V$_6$AlSiC$_4$ (P-6m2) by PBEsol -> volume 10.5 Å³/atom